Computed values

Sn2SiGeO8 (Pmmm) by r2SCAN → m<sub>h</sub>* (harmonic average over directions) 1.448 mₑ, energy relative to the Imm2 ordering 20.48 meV per atom
Al<sub>4</sub>AsPSb<sub>2</sub> (Ama2) by LDA → m<sub>h</sub>* (harmonic average over directions) 0.232 mₑ
InGa3Se4 (P3m1) by rev-vdW-DF2 → m<sub>h</sub>* (harmonic average over directions) 0.140 mₑ
α-OPb (P4/nmm), +2.25% equibiaxial strain in (001) by vdW-DF-cx (remark: doubtful) → m<sub>h</sub>* (harmonic average over directions) 2.670 mₑ
Mo<sub>3</sub>S<sub>4</sub>Se<sub>4</sub>W (P3m1), +1% equibiaxial strain in (0001) by r2SCAN+D3(BJ) → m<sub>h</sub>* (harmonic average over directions) 0.864 mₑ, elastic strain energy 2.913 meV per atom, average in-plane stress (tensile positive) 2.543 GPa
GeSi2O6 (C2), +0.8% biaxial strain in the (001) plane by PBEsol (remark: doubtful) → m<sub>h</sub>* (harmonic average over directions) 3.270 mₑ
Ag<sub>5</sub>Cl<sub>2</sub>PS<sub>4</sub> (Amm2) by LAK → m<sub>h</sub>* (harmonic average over directions) 1.297 mₑ
AlGa<sub>3</sub>N<sub>4</sub> (C2/m), keeping the Sc<sub>3</sub>AlN<sub>4</sub> lattice by LDA (remark: doubtful: the gap is so narrow that the bands may be inverted) → m<sub>h</sub>* (harmonic average over directions) 0.799 mₑ
NbO<sub>8</sub>Sc<sub>2</sub>Ta (P2), +2.25% shear deformation between [010] and [100] by LDA (remark: doubtful) → m<sub>h</sub>* (harmonic average over directions) 2.992 mₑ
AlGaN<sub>4</sub>Sc<sub>2</sub> (Imm2), uniaxial [010] strain of +1.5%, laterally clamped by PBEsol → m<sub>h</sub>* (harmonic average over directions) 0.321 mₑ, elastic strain energy 2.374 meV per atom, axial stress under uniaxial loading (tensile positive) 5.041 GPa
GeO<sub>8</sub>Sc<sub>4</sub> (C2/m) by LDA (remark: doubtful) → m<sub>h</sub>* (harmonic average over directions) 6.512 mₑ
CdMgTe<sub>2</sub> (P3m1), -0.75% equibiaxial strain in (0001) by PBE+SOC → m<sub>h</sub>* (harmonic average over directions) 0.253 mₑ
HfSnGeSi3N8 (Pm) by WC (remark: doubtful) → m<sub>h</sub>* (harmonic average over directions) 1.547 mₑ
Al<sub>3</sub>As<sub>2</sub>Sb (P3m1) by PBE → m<sub>h</sub>* (harmonic average over directions) 0.219 mₑ, G<sub>Hill</sub> 35.13 GPa, VRH Young's modulus 88.13 GPa, C<sub>11</sub> 111.8 GPa, C<sub>12</sub> 35.64 GPa
PbMgSeTe (R3m) by PBE → m<sub>h</sub>* (harmonic average over directions) 0.272 mₑ
Mg<sub>3</sub>O<sub>4</sub>Zn (Pm-3m), +1.5% shear deformation between [001] and [110] by r2SCAN (remark: doubtful) → m<sub>h</sub>* (harmonic average over directions) 0.945 mₑ